| Formula | Space group | Method | Remark | Bulk modulus [GPa] |
|---|---|---|---|---|
| In2NZr2 | R-3m | DFT (PBEsol) | - | 113 |
| In4Pd3Pt | Pm | DFT (PBEsol) | - | 127 |
| Cu2GaZn4 | I4/mmm | PET-OMat-S (machine-learned potential) | - | 76 |
| AsMgPSi | I2_12_12_1 | DFT (PBEsol) | - | 68 |
| Al3InS4 | P6_3mc | PET-MAD-S 1.6+D3(BJ) (machine-learned potential) | - | 37 |
| Ta2NbS6 | Cm | rVV10 | - | 53 |
| HfMg3N6TiZr | C2 | DFT (PBEsol) | - | 196 |
| Fe4PdTi | F-43m | DFT (PBEsol) | doubtful | 179 |